{"formula": "CsBrF6", "sg": "#166", "case": "ε_[0001] = +1.5%, uniaxial", "xc": "GLLB-SC", "remark": "doubtful", "hole conductivity effective mass (directional harmonic mean) [m0]": 6.698}
{"formula": "Ag2Pd5S", "sg": "#107", "xc": "optB86b-vdW", "D(E) averaged from about 0.2 eV below to about 0.2 eV above E_F [states/eV per atom]": 0.425}
{"formula": "C10H14O4Pt", "sg": "P-1", "case": "-1.6% biaxial strain in the (001) plane", "xc": "rVV10", "electron effective mass m* [m0]": 2.47}
{"formula": "GeSi5", "sg": "#21", "case": "-1.5% biaxial strain parallel to (001)", "xc": "HSE06", "calculated energy band gap [eV]": 0.87}
{"formula": "CoPt3Ge4", "sg": "#6", "xc": "r²SCAN", "bulk modulus K [GPa]": 166}
{"formula": "high-temperature tetragonal NiLa2O4", "xc": "HSE06", "calculated energy band gap [eV]": 2.63, "experiment": "band gap = 4.0 eV (K2NiF4 type)"}
{"formula": "Hg3Cd5S8", "sg": "#156", "case": "P3m1 atomic arrangement with 38% mixed pairs", "xc": "PBEsol", "heat of formation [eV atom⁻¹]": -0.48}
{"formula": "1T-HfTe2", "sg": "#164", "case": "-3.6% equibiaxial strain in (0001), other strain components zero", "xc": "r2SCAN+D3(BJ)", "D(E) averaged from about 0.2 eV below to about 0.2 eV above E_F [states/eV per atom]": 0.257, "average Fermi velocity [10⁵ m/s]": 5.271, "E(ε) − E(0) [meV/atom]": 26.65, "half-trace of the in-plane stress tensor (compression negative) [GPa]": -3.962}
{"formula": "Au2CuIn", "sg": "Pmmn", "xc": "HSE06", "calculated energy band gap [eV]": 0.00}
{"formula": "In2SnS", "sg": "P1", "xc": "r²SCAN", "heat of formation [eV atom⁻¹]": -0.25}
{"formula": "CdMg3F8", "sg": "#65", "case": "+3% equibiaxial strain in (100), other strain components zero", "xc": "PBEsol", "electron effective mass m* [m0]": 0.56}
{"formula": "Hf2B3C", "sg": "#44", "case": "ε_[010] = -3%, uniaxial", "xc": "PBEsol", "cell volume per atom [Å^3/atom]": 9.3}